DFT results

compound  system  theory  remark  electron affinity (EA) [eV]
WMoO6  sheet, +1.6% biaxial strain in its plane  HSE12s  doubtful  6.5